We ran r2SCAN on Al<sub>5</sub>P<sub>3</sub>BiSb (R3m, No. 160) (under +5.4% shear between [1-100] and [0001]) and found that its lowest ω<sub>opt</sub>(Γ) (< 0 if imaginary) is 34.58 cm-1. When SnZnS<sub>2</sub> (R3m, No. 160) is calculated with r²SCAN+rVV10, the a is 3.805 Å, the cell length c is 23.26 Å, the ρ is 4.239 g cm⁻³, the mean nearest-neighbour distance is 2.420 Å, the shortest bond length from S to its first coordination sphere is 2.245 Å and the longest center-to-vertex distance in the S coordination polyhedron is 2.595 Å. We ran MACE-MPA-0 (machine-learned potential) on Ba3LaO4 (I4/mmm) and found that its enthalpy of formation is -2.68 eV per atom. When Ta2Zr4C3 (P3m1) is calculated with PBEsol, the density of states within about 0.2 eV of the Fermi energy is 0.956 states/eV per atom. When AuCd<sub>2</sub>AlSe<sub>4</sub> (I-42m, No. 121) (lattice parameters set to AgCd<sub>2</sub>AlSe<sub>4</sub> values) is calculated with r²SCAN+D3(BJ), the calculated smallest direct gap is 0.704 eV. When SnSi<sub>4</sub>Ge<sub>2</sub>C (Cm, No. 8) is calculated with r2SCAN, the shortest bond length from Sn to its first coordination sphere is 2.551 Å and the longest center-to-vertex distance in the Sn coordination polyhedron is 2.614 Å. We ran rSCAN on YAlAs2 (P3m1) and found that its volume per atom is 28.1 Å3/atom. We ran HSE06 on CdHg<sub>4</sub>Se<sub>4</sub>Te (Imm2, No. 44) and found that its volume per atom is 30.6 Å3/atom. When Cs<sub>3</sub>RbBr<sub>3</sub>I (Amm2, No. 38) is calculated with r²SCAN+D3(BJ)-ATM (remark: doubtful: it includes the strain energy of another functional's geometry), the enthalpy of formation is -2.10 eV per atom. When TiSi<sub>2</sub>C<sub>3</sub> (I-4m2, No. 119) (uniaxial strain ∥ [001]: -0.75%) is calculated with r2SCAN, the mean strain normal to the load axis is 0.221 %. We ran PBEsol on VTi<sub>2</sub>SiC<sub>4</sub> (P3m1, No. 156) and found that its K<sub>0</sub> is 191 GPa. We ran PET-OMAD-S (machine-learned potential) on CsZnInBr2Cl4 (C2) and found that its volume per atom is 32.4 Å3/atom. When CdSnGeZnO<sub>4</sub> (Pm, No. 6) is calculated with PBEsol, the effective mass of electrons is 0.19 m_e. When Cs3Rb2AuSb2 (R-3m) is calculated with r2SCAN, the lowest ω<sub>opt</sub>(Γ) (< 0 if imaginary) is 31.84 cm-1, the mean electronic dielectric constant ε<sub>∞</sub> is 6.183 and the static refractive index n(0) averaged over directions is 2.486. When Zn<sub>2</sub>GaAl (C2/m, No. 12) is calculated with r2SCAN, the a is 9.320 Å, the cell parameter along the b axis is 2.808 Å, the ρ is 6.100 g cm⁻³, the mean nearest-neighbour distance is 2.764 Å and the β (conventional cell) is 99.74 degrees. When LiSb<sub>3</sub>O<sub>4</sub>I<sub>2</sub> (Amm2, No. 38) is calculated with PBEsol+D3, the enthalpy of formation is -1.39 eV per atom. When anti-ThCr2Si2-type Er<sub>2</sub>BiO<sub>2</sub> is calculated with AM05+U, the magnetic moment per atom is 1.11 μB/atom. We ran GLLB-SC on Li<sub>4</sub>NCl (R-3m, No. 166) (+1% (0001) biaxial strain) (remark: doubtful) and found that its effective mass of electrons is 0.46 m_e. When CuScSe<sub>2</sub> (P3m1, No. 156) is calculated with PET-MAD-S 1.6 (machine-learned potential), the volume per atom is 24.1 Å3/atom. When orthorhombic LaTaO<sub>4</sub> is calculated with HSE06+BSE (remark: doubtful), the E<sub>b</sub>^exc of the direct-exciton ground state is 0.412 eV and the index of refraction n at a wavelength of 589 nm accounting for electron-hole attraction is 2.242. When In<sub>2</sub>Al<sub>3</sub>As<sub>3</sub>P<sub>2</sub> (R3m, No. 160) (-1% (0001) biaxial strain) is calculated with RS-DDH, the calculated smallest direct gap is 2.111 eV. When Ca<sub>3</sub>NBi (P6<sub>3</sub>/mmc, No. 194) is calculated with r2SCAN (remark: without LO-TO splitting), the top zone-centre optical mode is 602 cm-1. We ran LDA on LiPtIn<sub>2</sub> (Fm-3m, No. 225) and found that its volume per atom is 16.7 Å3/atom. We ran MACE-MPA-0 (machine-learned potential) on Mg<sub>4</sub>Se<sub>3</sub>O (P-43m, No. 215) (lattice parameters set to Mg<sub>4</sub>Te<sub>3</sub>O values) and found that its lowest ω<sub>opt</sub>(Γ) (< 0 if imaginary) is 92.71 cm-1. When LaVO<sub>4</sub> (I4<sub>1</sub>/a, No. 88) is calculated with HSE06, the calculated smallest direct gap is 4.769 eV. We ran HSE06 on CaGd2InS (P4/mmm) (remark: not the ground state) and found that its volume per atom is 29.0 Å3/atom. When CoLiO2 (No. 59) is calculated with PET-OMat-S (machine-learned potential), the largest normal-mode wavenumber at the simulation cell's Brillouin-zone center is 609.6 cm-1. We ran vdW-DF-cx on Ga3AlN3P (P3m1) and found that its density of states within about 0.2 eV of the Fermi energy is 0.058 states/eV per atom. When HfTiSn<sub>2</sub>C<sub>4</sub> (P3m1, No. 156) (-1% (11-20) biaxial strain) is calculated with PBEsol, the calculated bandgap is 1.04 eV. We ran mBEEF on ZrTiSe<sub>3</sub>Te (P3m1, No. 156) and found that its density of states within about 0.2 eV of the Fermi energy is 0.211 states/eV per atom. When CaMgZn<sub>2</sub>Ga (I-4m2, No. 119) is calculated with SG4 (remark: without LO-TO splitting), the top zone-centre optical mode is 256 cm-1. We ran PET-OMAD-S+D3(BJ) (machine-learned potential) on Si<sub>3</sub>GeS<sub>4</sub>Se<sub>4</sub> (P1, No. 1) and found that its K<sub>0</sub> is 21 GPa.